formula  symmetry  method  remark  result
tetragonal BiOCl(001)/rhombohedral SbI3(01-12)  -  r2SCAN+rVV10  -  W_sep 0.218 J m⁻²; shortest interatomic distance across the interface 3.36 angstrom; interface dipole barrier 0.0108 eV
Al0.125Ga0.875As0.375Sb0.625/Sn0.0625Ge0.9375 heterojunction on a (110) ZnS0.4Te0.6 substrate  -  HSE06+SOC  this method failed a lab check: barrier for electrons  band offset CBM(second layer) − CBM(first layer) -0.561 eV
Fm-3m Pt(100) on P63/mmc YCuO2(11-22)  -  r2SCAN+rVV10  -  shortest interatomic distance across the interface 2.07 angstrom; interface dipole barrier 2.12 eV
tetragonal LaCuOS(102)/cubic CdS(110) heterojunction  -  r2SCAN+rVV10 with HSE06 band edges  -  band offset VBM(film) − VBM(substrate) 0.940 eV; band offset CBM(film) − CBM(substrate) 1.69 eV
trigonal BaMg2Bi2(0001)/cubic Na2Se(111) heterojunction  -  r2SCAN+rVV10 with HSE06 band edges  -  band offset VBM(film) − VBM(substrate) 2.73 eV; band offset CBM(film) − CBM(substrate) 0.351 eV
rutile IrO2(100)/monoclinic YTaO4(001)  -  r2SCAN+rVV10  this method failed a lab check: work of separation  W_sep 2.64 J m⁻²
BaCd2P2  P-3m1  r2SCAN+rVV10  -  ρ_calc 5.56 g/cc; energy relative to competing phases -85 meV/atom; atomization energy per atom 3.15 eV/atom
In0.75Ga0.25As/AlSb on GaSb(001)  -  HSE06+SOC  -  band offset CBM(second layer) − CBM(first layer) 1.39 eV; band offset VBM(first layer) − VBM(second layer) -0.145 eV; calculated bandgap of the first layer 0.216 eV; calculated bandgap of the second layer 1.46 eV